Formula & Symmetry & Method & Plasma frequency along the a axis [eV] & Plasma energy along the c axis [eV] \\
\hline
Zr$_2$N & P4$_2$/mnm, No. 136 & DFT (r2SCAN) & 3.2 & 5.2 \\